{"formula": "orthorhombic Ti₂TaVGe₂", "sg": "No. 71", "xc": "optB88-vdW", "mean atomic volume [A^3/atom]": 16.2}
{"formula": "orthorhombic Ag₂InAsS₄", "sg": "No. 40", "xc": "GGA-PBEsol", "mean atomic volume [A^3/atom]": 23.5}
{"formula": "tetragonal V₂Au", "sg": "No. 139", "xc": "GGA-PBEsol", "mean atomic volume [A^3/atom]": 14.3}
{"formula": "YGaI", "sg": "P-3m1", "xc": "r²SCAN+D3(BJ)", "mean atomic volume [A^3/atom]": 28.6}
{"formula": "cubic Hf₂CrMn", "sg": "No. 225", "xc": "SevenNet-l3i5 (machine-learned potential)", "mean atomic volume [A^3/atom]": 16.6}
{"formula": "tetragonal PbCuSeF", "sg": "No. 129", "xc": "HSE", "mean atomic volume [A^3/atom]": 18.6}
{"formula": "orthorhombic NaAg₃ZrSe₂S₂", "sg": "No. 35", "xc": "vdW-DF-cx", "mean atomic volume [A^3/atom]": 26.2}
{"formula": "orthorhombic MgCo₂AsP", "sg": "No. 42", "case": "I4mm configuration", "xc": "PET-OMat-S (machine-learned potential)", "mean atomic volume [A^3/atom]": 14.1}
{"formula": "tetragonal CrNi₅Cu₂", "sg": "No. 139", "xc": "HSE", "remark": "doubtful: it relaxed to a cell whose proportions differ from the given one's by over 8%", "mean atomic volume [A^3/atom]": 11.8}
{"formula": "MgZrF6", "sg": "P4/mmm", "xc": "GGA-PBEsol", "mean atomic volume [A^3/atom]": 16.7}
{"formula": "monoclinic C₆H₄ClNO", "sg": "No. 4", "xc": "PET-MAD-S 1.6+D3(BJ) (machine-learned potential)", "mean atomic volume [A^3/atom]": 11.5}
{"formula": "monoclinic Hf₂S₂SeTe", "sg": "No. 6", "case": "ordering with Pm symmetry, 60% of pairs unlike", "xc": "r²SCAN+rVV10", "mean atomic volume [A^3/atom]": 25.3}